Q: What does HSE06 give for Ni8Sb2P in C2/m (on the lattice of Ni8As2P)?
A: The calculated energy band gap is 0.00 eV.

Q: What does GGA-PBEsol give for Tl<sub>2</sub>In<sub>2</sub>SbTe<sub>3</sub> in Imm2?
A: The ρ is 7.993 g/cm^3, the average nearest-neighbour interatomic distance is 3.003 Å, the lattice parameter a is 6.162 Å, the cell parameter along the b axis is 6.257 Å, the lattice constant c is 12.32 Å and the mean Tl-site bond distance (CN = 6) is 3.131 Å.

Q: What does r²SCAN give for Rb2MoOCl5 in I4mm (-1% biaxial strain in the (110) plane)?
A: The net magnetic moment μ is 0.11 μ_B/atom.

Q: What does HISS give for MgCoNi3O8 in R-3m (-3% biaxial strain in the (11-20) plane) (remark: doubtful: the cell isn't fully relaxed)?
A: The average volume per atom is 9.5 Å³ per atom.

Q: What does GGA-PBEsol give for Pt<sub>10</sub>NiPd in P2/m (remark: doubtful: the cells may differ in a second way, such as a distortion that only some of them made, so their differences needn't come from the stated change)?
A: The ΔE vs. Cm order is -23.74 meV per atom.

Q: What does HSEsol give for TaZnPd<sub>6</sub> in P-6m2?
A: The density of states N(E) averaged over approximately E<sub>F</sub> ± 0.2 eV is 0.226 states/eV per atom.

Task: estimate the rVV10 result for C<sub>4</sub>Cl<sub>4</sub>S<sub>3</sub> in P-1.
Answer: directional harmonic mean hole mass ⟨1/m<sub>h</sub>*⟩⁻¹ 3.362 m_e

Q: What does r²SCAN give for HfPd<sub>4</sub>Al<sub>3</sub> in R-3m ((0001) in-plane biaxial strain of -3%)?
A: The lattice parameter a is 4.281 Å, the lattice constant c is 22.82 Å, the ρ is 9.427 g/cm^3, the average nearest-neighbour interatomic distance is 2.590 Å, the minimum first-shell distance around Hf is 2.782 Å and the longest Hf bond length in the first coordination shell is 2.927 Å.

Task: estimate the WC result for a sheet of GaB3N2P2.
Answer: ionization potential (IP) 5.21 eV

Q: What does DD-RSH-CAM give for AgPbOBr in P4/nmm (under an applied pressure of 1 GPa)?
A: The calculated lowest direct bandgap is 1.986 eV.

Q: What does r²SCAN give for KMnVF6 in P312 (-2% biaxial strain in the (0001) plane)?
A: The largest on-site spin moment is 4.601 Bohr magnetons, the ΔE vs. the undeformed cell is 3.923 meV per atom and the mean in-plane stress σ<sub>∥</sub> (positive = tensile) is -1.758 GPa.

Q: What does rev-vdW-DF2 give for Sc<sub>2</sub>GeAt<sub>2</sub> in R-3m?
A: The average volume per atom is 29.5 Å³ per atom.